Simulation summary

At the ωB97X-D3(BJ) level, gaseous BMe3(OMe2)⁺ (doublet, cation of: (dimethyl ether)trimethylboron) shows a maximum C-B-O angle of 115 deg.